First-principles data

DFT (PBEsol) predicts that TaNbAsN (Pmm2) has a computed band gap Eg of 0.00 eV.
HSE03 predicts that tau-MnAl (P4/mmm) (-1.6% biaxial strain in the (110) plane) has a computed band gap Eg of 0.00 eV.
r2SCAN meta-GGA predicts that Cd4Te3O (P-43m) has a computed band gap Eg of 0.00 eV.
HSE12s+SOC predicts that Mg4PdGa (I422) has a computed band gap Eg of 0.00 eV.
HSE06 hybrid DFT gives NbNi2 (Immm) (under biaxial strain of +1.2% in the (001) plane) a computed band gap Eg of 0.00 eV.
DFT (PBEsol) gives La2AgIn3 (P3m1) (under an applied pressure of 6 GPa) a computed band gap Eg of 0.00 eV.
DFT (PBEsol) predicts that AgCu2Sn2 (P-6m2) (lattice fixed to that of PdCu2Sn2) has a computed band gap Eg of 0.00 eV.
RS-DDH+SOC predicts that Ba2SrPbS4 (P2/m) has a computed band gap Eg of 3.12 eV.
HSE06 hybrid DFT predicts that InGa5As6 (R3) has a computed band gap Eg of 1.10 eV.
r2SCAN meta-GGA gives MgCd3SeTe3 (R3m) a computed band gap Eg of 1.32 eV.
LDA (VWN) predicts that AsSeBr (P6_3mc) has a computed band gap Eg of 0.95 eV.
WC predicts that Hg2SiS4 (I-4) has a computed band gap Eg of 1.18 eV.
HSE06 hybrid DFT predicts that La2Al2O2Se3S (Pmc2_1) (lattice fixed to that of La2Ga2O2Se3S) has a computed band gap Eg of 2.54 eV.
PBEsol+DMFT gives Cu2CdVS2Se2 (Fmm2) a computed band gap Eg of 0.00 eV.
HSE06+D3(BJ) predicts that Hf4AsPTe4 (C2/m) has a computed band gap Eg of 0.00 eV.
HSE06 hybrid DFT gives CsRbAg2BrCl3 (Cm) a computed band gap Eg of 3.63 eV.